First-principles data

r²SCAN gives the point defect La_Hf in monoclinic hafnium dioxide (net spin 1 μB at charge 0 and 0 μB at charge -1) (remark: this method missed its lab check) an ε(0/1-) − Ev of 0.16 eV and an Ec − ε(0/1-) of 4.43 eV.